According to r²SCAN molecular dynamics, the Mo primary knock-on atom (PKA) in molybdenum disulphide (2H, bonded to 6 S, 150-atom periodic cell, 0 K, lattice optimised with r2SCAN+rVV10, PKA direction about 3° off the backward extension of a bond, 42° from the closest bond, 47° off the c axis, path 1.3 Å from the S atom lying 3.8 Å ahead, ER = 27.1 eV (single run)) has an elapsed time t at peak PE of 157.4 fs, a displacement of the primary knock-on atom from its lattice site at maximum potential energy of 4.60 Å, a minimum Mo–Mo pair separation r_min attained in the simulation box of 2.46 Å, a minimum Mo–S pair separation r_min attained in the simulation box of 1.92 Å and a minimum S–S pair separation r_min attained in the simulation box of 2.24 Å.